Computed values

r²SCAN+rVV10 run on hydroxylated monoclinic HfO2(-111), with 2.3 terminal OH and 2.3 bridging OH per nm², reaction O-H* + Ta(NMe2)5 → O-Ta(NMe2)4* + HNMe2 (first ligand exchange), 1.31 nm² cell finished: bond distance of the new Ta-O bond in the product state = 2.06 Å